Calculated properties

Our DFT code (PBEsol) gives SiC: 4H-SiC with 1 B, 2 C and 1 O added, and 1 Si removed, in charge state −1, structure a36c40 a net change in energy since the start of -2.40 eV.
B3LYP-D3(BJ) saddle energies with OrbMol vibrations in transition-state theory predicts that SnMe(NMe2)2(NHiPr), 150 °C has a base-10 logarithm of the selectivity for oxide of 7.92.
r2SCAN+rVV10 gives a (1 1 0)-oriented surface of LaAlN2 [No. 122] an ionisation energy of 3.38 eV.
VASP (PBEsol with hybrid band edges) predicts that CuScO2 doped to 10^18.1 cm⁻³ with calcium, grown at 600 °C in 10^−1.5 bar of hydrogen with anion and copper shares of 0.2 and 0.5 respectively, and subsequently annealed at 600 °C (remark: hydrogen from H2 or its compound with the anion, whichever gives it the lower chemical potential) has a log₁₀(p/cm⁻³) of 17.35, a decimal logarithm of the compensation charge density in cm⁻³ of 16.66 and a μ − μ_sat of -0.152 eV.
r2SCAN gives ZrOsP [No. 189] a cell volume per atom of 15.3 Å3/atom.
r2SCAN predicts that the (0001) surface of Lu2AcCu3Si3 [P-6m2] (another cut) has a specific surface energy of 1.52 J/m².
rev-vdW-DF2 predicts that a (1 0 0)-oriented surface of PdSnF8 [No. 5] has a specific surface energy of 0.28 J/m².
r2SCAN gives ZrCu2Ge2 [No. 139] a D_calc of 7.84 g/cm³, a ΔE vs. competing phases of 86 meV per atom, a cohesive energy of 4.57 eV/atom and a DOS at EF of 0.31 per eV per atom.
r2SCAN+rVV10 predicts that the (331) surface of ScPd2Tl [Fm-3m] has a specific surface energy of 1.52 J/m².
the study of a defect (r2SCAN, against HSE06's band edges) predicts that Tl on Pb's site in Pb3(AsO4)2 [C2] has a defect formation energy at mid-gap under the most favorable growth conditions of -0.15 eV.
r2SCAN predicts that Ir3P2 [No. 115] has a total magnetic moment per atom of 0.00 μB/atom.
r2SCAN+rVV10 predicts that Ga2Al3Ge3Te4 [No. 164] has a D_calc of 4.69 g/cm³, a cohesive energy of 3.58 eV/atom and a DOS at EF of 0.08 per eV per atom.